Computed values

1. Ga<sub>2</sub>O<sub>3</sub> in the amorphous state, Ga atom (with a share of the trapped electrons; neighbours O at 1.85, 1.90 and 1.93 Å; nearest metal Ga at 2.47 Å; 3.62 Å from the defect) at interstitial H (charge -1; as a hydroxyl; nearest metals Ga at 2.4 Å, Ga at 2.4 Å, Ga at 2.6 Å, Ga at 2.6 Å and Ga at 2.6 Å): LAK ΔSCF on r²SCAN geometries (remark: not checked against measurements; a learned potential made the glass; metals trap two of the electrons; includes a lasting rearrangement of the glass; without the cell's charged background, about 0.2 eV higher per unit of positive charge) ΔE<sub>B</sub>(Ga 2p) with respect to the pristine-film Ga average -0.87 eV
2. amorphous ternary oxide containing indium and gallium in a mole ratio of 1 to 2, Ga atom (with a share of the trapped electrons; neighbours O at 1.87, 1.89 and 1.91 Å; nearest metal Ga at 2.53 Å; 2.46 Å from the defect) at interstitial H (charge -1; as a hydroxyl; nearest metals Ga at 2.5 Å, Ga at 2.6 Å, In at 2.6 Å, Ga at 2.8 Å and In at 2.8 Å): r²SCAN ΔSCF (remark: not checked against measurements; a learned potential made the glass; metals trap two of the electrons, and in HSE06 such forms are almost never as stable as charge +1; includes a lasting rearrangement of the glass; without the cell's charged background, about 0.2 eV higher per unit of positive charge) ΔE<sub>B</sub>(Ga 2p) with respect to the pristine-film Ga average -0.50 eV